Q: What does LC-ωPBE-D3(BJ)/SMD//B3LYP-D4 give for Si–C bond cleavage by aqueous NH2O⁻ in the low-k organosilicate cluster model Si(OSiH3)3-CH3 (1 M etchant, 3 more waters treated explicitly, associative channel) (remark: this method missed its lab check; B3LYP-D4 and ωB97M-V disagree, so the saddle may be misplaced)?
A: The largest free energy barrier at 25 °C measured from the reactants or any preceding minimum is 130.0 kJ/mol and the log₁₀(k_TST/s⁻¹) per bond (25 °C, [etchant] = 1 M) is -10.0.

Q: What does r²SCAN-D4/SMD//B3LYP-D4 give for the cleavage of the Si–N bond of the silicon nitride cluster model Si(NH2)2(OH)-NHSiH3 by H2SO4 in aqueous solution (extra explicit H2O: 3, etchant: 1 mol/L, preassociated, mechanism: associative) (remark: this method missed its lab check; probably overstates the barrier, as another protonated group would leave first; ωB97M-V's Si-N barriers are far below those from measured etch rates)?
A: The largest free energy barrier at 25 °C measured from the reactants or any preceding minimum is 40.7 kJ/mol and the lg(k/s⁻¹) per bond from Eyring theory at 25 °C and c(preassociated etchant) = 1 mol/L is 5.7.

Q: What does LC-ωPBE-D3(BJ)/SMD//B3LYP-D4 give for the breaking of the silicon-silicon bond in SiH2(SiH3)-SiH3 (a molecular model of silicon) by H3PO4 under aqueous conditions (reactants plus 3 explicit H2O, etchant conc. 1 M, direct non-adduct route) (remark: this method missed its lab check)?
A: The largest free energy barrier at 25 °C measured from the reactants or any preceding minimum is 142.8 kJ/mol and the log₁₀(k_TST/s⁻¹) per bond (25 °C, [etchant] = 1 M) is -12.2.

Q: What does ωB97M-V/C-PCM//B3LYP-D4 give for the aqueous-phase hydrolysis of the Si-N linkage by H3O⁺ in the Si(CH3)2(NH2)-NHSiH3 cluster representing SiCN (1 M etchant, 3 more waters treated explicitly, associative channel) (remark: this method missed its lab check; ωB97M-V's Si-N barriers are far below those from measured etch rates)?
A: The largest free energy barrier at 25 °C measured from the reactants or any preceding minimum is 54.4 kJ/mol and the log₁₀(k_TST/s⁻¹) per bond (25 °C, [etchant] = 1 M) is 3.3.

Q: What does ωB97M-V/SMD//B3LYP-D4 give for aqueous Si-N acid hydrolysis of SiF3-NH2 (SiN cluster model) with H3O⁺ (1 M etchant, 3 more waters treated explicitly, associative channel) (remark: this method missed its lab check; probably too high, as the hydronium must stay beside the bond; ωB97M-V's Si-N barriers are far below those from measured etch rates)?
A: The maximum Gibbs energy rise from the reactants or any on- or off-path minimum to a later transition state at 25 °C is 59.8 kJ/mol and the log₁₀(k_TST/s⁻¹) per bond (25 °C, [etchant] = 1 M) is 2.3.

Q: What does ωB97M-V/SMD//B3LYP-D4 give for the aqueous cleavage of the Si-H bond of SiH(GeH3)F-H (a cluster model of SiGe) by HF2⁻ (3 further explicit waters, etchant at 1 mol/L, associative path) (remark: this method missed its lab check)?
A: The largest free energy barrier at 25 °C measured from the reactants or any preceding minimum is 57.5 kJ/mol, the log₁₀(k_TST/s⁻¹) per bond (25 °C, [etchant] = 1 M) is 2.7 and the decimal logarithm of the second-order Eyring rate coefficient per bond in dm³ mol⁻¹ s⁻¹ at 25 °C and infinite dilution is 2.7.

Q: What does r²SCAN-D4/SMD//B3LYP-D4 give for the wet-etch step in which H3PO4 in water breaks the Zr-O bond of the ZrO2 cluster model ZrF3-OZr(OH)3 (pathway other than the lowest located, new ligand first coordinates at the metal center, 3 additional waters treated explicitly, 1 molar etchant) (remark: this method missed its lab check; the metal has fewer neighbors than in many solids, so may react far more easily than its film; the metal may hold too few waters; ωB97M-V's barriers on metals are below measured ones; forms with a further bridge, which can be much lower, were left out)?
A: The largest free energy barrier at 25 °C measured from the reactants or any preceding minimum is 60.0 kJ/mol.

Q: What does PBE0-D3(BJ)/SMD//B3LYP-D4 give for the aqueous oxidation of the Ge-Te bond of GeH2(OH)-TeGeH3 (a cluster model of GeTe) by Br2 (3 further explicit waters, etchant at 1 mol/L, an alternative to the lowest path found, multistep oxidation) (remark: this method missed its lab check; rough, as a constrained structure stands in for a saddle)?
A: The largest free energy barrier at 25 °C measured from the reactants or any preceding minimum is 23.7 kJ/mol.

Task: estimate the ωB97M-V/SMD//B3LYP-D4 result for the cleavage of the Si–N bond of the silicon nitride cluster model Si(NHSiH3)(OH)2-NHSiH3 by H3PO4 in aqueous solution (1 M etchant, 3 more waters treated explicitly, associative channel) (remark: this method missed its lab check; ωB97M-V's Si-N barriers are far below those from measured etch rates).
Answer: largest free energy barrier at 25 °C measured from the reactants or any preceding minimum 42.8 kJ/mol, log₁₀(k_TST/s⁻¹) per bond (25 °C, [etchant] = 1 M) 5.3 and decimal logarithm of the second-order Eyring rate coefficient per bond in dm³ mol⁻¹ s⁻¹ at 25 °C and infinite dilution 5.3

Q: What does DLPNO-CCSD(T)/CBS//B3LYP-D4 plus ωB97M-V/SMD solvation give for the aqueous cleavage of the Si-Si bond of Si(SiH3)(CH3)(OH)-SiH3 (a cluster model of silicon with carbon) by water (direct pathway with no adduct intermediate, in pure water, 3 extra water molecules treated explicitly) (remark: this method missed its lab check)?
A: The largest free energy barrier at 25 °C measured from the reactants or any preceding minimum is 120.5 kJ/mol and the log10 of the per-bond transition state theory rate in s⁻¹ at 25 °C in pure H2O is -8.3.

Task: estimate the ωB97M-V/C-PCM//B3LYP-D4 result for Ga silicate Ga-O scission by OH⁻ (Ga(OH)2(H2O)-OSi(OH)3 cluster, aqueous phase) (3 extra explicit H2O, [etchant] = 1 M, hydrolysis pathway) (remark: this method missed its lab check; the metal has fewer neighbors than in many solids, so may react far more easily than its film; the metal may hold too few waters; ωB97M-V's barriers on metals are below measured ones; forms with a further bridge, which can be much lower, were left out).
Answer: largest free energy barrier at 25 °C measured from the reactants or any preceding minimum 63.7 kJ/mol and log₁₀(k_TST/s⁻¹) per bond (25 °C, [etchant] = 1 M) 1.6

Q: What does r²SCAN-D4/SMD//B3LYP-D4 give for the Si–Si bond-breaking reaction in H2O solution between the OH⁻ anion and a corner SiF-Si unit of the H-saturated Si10 cage representing a silicon (111) facet (1 M etchant, 3 more waters treated explicitly, associative channel) (remark: this method missed its lab check)?
A: The largest free energy barrier at 25 °C measured from the reactants or any preceding minimum is 45.8 kJ/mol and the log₁₀(k_TST/s⁻¹) per bond (25 °C, [etchant] = 1 M) is 4.8.

Q: What does PBE0-D3(BJ)/SMD//B3LYP-D4 give for the aqueous cleavage of the Si-O bond of Si(OH)3-OB(OH)2 (a cluster model of borosilicate glass) by water (helped by H3PO4) (3 further explicit waters, etchant at 1 mol/L, an alternative to the lowest path found, associative path) (remark: this method missed its lab check)?
A: The largest free energy barrier at 25 °C measured from the reactants or any preceding minimum is 71.4 kJ/mol.

Task: estimate the DLPNO-CCSD(T)/CBS//B3LYP-D4 plus ωB97M-V/SMD solvation result for the hydrolytic cleavage by H3O⁺(aq) of the Si–O bond in Si(OH)3-OH (1 M etchant, 3 more waters treated explicitly, associative channel) (remark: this method missed its lab check; probably too high, as the hydronium must stay beside the bond).
Answer: largest free energy barrier at 25 °C measured from the reactants or any preceding minimum 72.2 kJ/mol and log₁₀(k_TST/s⁻¹) per bond (25 °C, [etchant] = 1 M) 0.1

Q: What does ωB97M-V/SMD//B3LYP-D4 give for the aqueous cleavage of the B-O bond of [B(OH)F2-OSiH3]⁻ (a cluster model of borosilicate glass) by acid hydrolysis with H3O⁺ (with 3 extra explicit water molecules and 1 M etchant, via a direct route with no adduct, other than the lowest route identified) (remark: this method missed its lab check)?
A: The largest free energy barrier at 25 °C measured from the reactants or any preceding minimum is 65.2 kJ/mol.

Q: What does LC-ωPBE-D3(BJ)/SMD//B3LYP-D4 give for the TaO(OH)2-NHTaO(OH)2 + OH⁻ reaction in water (Ta–N cleavage, cluster model of an oxidized Ta nitride surface) (3 extra explicit H2O, [etchant] = 1 M, hydrolysis pathway) (remark: this method missed its lab check; the metal has fewer neighbors than in many solids, so may react far more easily than its film; the metal may hold too few waters; ωB97M-V's barriers on metals are below measured ones; forms with a further bridge, which can be much lower, were left out)?
A: The largest free energy barrier at 25 °C measured from the reactants or any preceding minimum is 35.6 kJ/mol and the log₁₀(k_TST/s⁻¹) per bond (25 °C, [etchant] = 1 M) is 6.5.

Task: estimate the r²SCAN-D4/SMD//B3LYP-D4 result for Si–O bond cleavage in Si(OSiH3)(OH)2-OSiH3 (a cluster model of SiO2) by H2O2 in aqueous solution with the reagent's O–O bond left intact (1 M etchant, 3 more waters treated explicitly, associative channel) (remark: this method missed its lab check).
Answer: largest free energy barrier at 25 °C measured from the reactants or any preceding minimum 77.5 kJ/mol and log₁₀(k_TST/s⁻¹) per bond (25 °C, [etchant] = 1 M) -0.8

Q: What does PBE0-D3(BJ)/SMD//B3LYP-D4 give for the acidic hydrolysis of the SiC or SiCO cluster model SiF3-CH2SiH3 at its Si–C bond by H3O⁺ in the aqueous phase (1 M etchant, 3 more waters treated explicitly, associative channel) (remark: this method missed its lab check; probably too high, as the hydronium must stay beside the bond)?
A: The largest free energy barrier at 25 °C measured from the reactants or any preceding minimum is 179.7 kJ/mol and the log₁₀(k_TST/s⁻¹) per bond (25 °C, [etchant] = 1 M) is -18.7.

Task: estimate the ωB97M-V/SMD//B3LYP-D4 result for the aqueous cleavage of the Si-H bond of SiH(SiH3)2-H (a cluster model of silicon) by OH⁻ with N(CH3)4⁺ (3 extra explicit H2O, [preassociated etchant] = 1 M, associative alternative to the lowest-energy path found) (remark: this method missed its lab check).
Answer: largest free energy barrier at 25 °C measured from the reactants or any preceding minimum 74.4 kJ/mol

Task: estimate the PBE0-D3(BJ)/SMD//B3LYP-D4 result for aqueous Si–N bond cleavage in Si(NH2)3-NHSiH3 (Si3N4 cluster model) by H2O with the assistance of NH3 (1 M etchant, 3 more waters treated explicitly, associative channel) (remark: this method missed its lab check; ωB97M-V's Si-N barriers are far below those from measured etch rates).
Answer: largest free energy barrier at 25 °C measured from the reactants or any preceding minimum 57.1 kJ/mol and log₁₀(k_TST/s⁻¹) per bond (25 °C, [etchant] = 1 M) 2.8

Q: What does ωB97M-V/C-PCM//B3LYP-D4 give for the splitting of the silicon–fluorine bond of Si(SiH3)3–F (a cluster mimicking silicon etched with a halogen) by solvent water with assistance from H3PO4 (reactants plus 3 explicit H2O, etchant conc. 1 M, direct non-adduct route) (remark: this method missed its lab check)?
A: The largest free energy barrier at 25 °C measured from the reactants or any preceding minimum is 83.2 kJ/mol and the log₁₀(k_TST/s⁻¹) per bond (25 °C, [etchant] = 1 M) is -1.8.

Task: estimate the LC-ωPBE-D3(BJ)/SMD//B3LYP-D4 result for the wet-etch step in which HF in water breaks the Si-O bond of the SiO2 cluster model SiF3-OSi(OH)F2 (1 M etchant, 3 more waters treated explicitly, associative channel) (remark: this method missed its lab check).
Answer: largest free energy barrier at 25 °C measured from the reactants or any preceding minimum 25.4 kJ/mol and log₁₀(k_TST/s⁻¹) per bond (25 °C, [etchant] = 1 M) 8.3

Q: What does LC-ωPBE-D3(BJ)/SMD//B3LYP-D4 give for the wet-etch step in which HBr in water breaks the Al-Sb bond of the AlSb cluster model Al(OH)2(H2O)-SbH2 (3 extra explicit H2O, [preassociated etchant] = 1 M, via initial coordination of the entering group to the metal) (remark: this method missed its lab check; the metal has fewer neighbors than in many solids, so may react far more easily than its film; the metal may hold too few waters; ωB97M-V's barriers on metals are below measured ones)?
A: The largest free energy barrier at 25 °C measured from the reactants or any preceding minimum is 43.1 kJ/mol and the lg(k/s⁻¹) per bond from Eyring theory at 25 °C and c(preassociated etchant) = 1 mol/L is 5.3.

Q: What does PBE0-D3(BJ)/SMD//B3LYP-D4 give for the aqueous cleavage of the Ti-N bond of Ti(NH2)3-NHTi(NH2)3 (a cluster model of a nitrogen-rich nitride of Ti) by HO2⁻ (keeping its O-O bond) (reactants plus 3 explicit H2O, etchant conc. 1 M, direct non-adduct route) (remark: this method missed its lab check; the metal has fewer neighbors than in many solids, so may react far more easily than its film; the metal may hold too few waters; ωB97M-V's barriers on metals are below measured ones; forms with a further bridge, which can be much lower, were left out)?
A: The largest free energy barrier at 25 °C measured from the reactants or any preceding minimum is 30.9 kJ/mol and the log₁₀(k_TST/s⁻¹) per bond (25 °C, [etchant] = 1 M) is 7.4.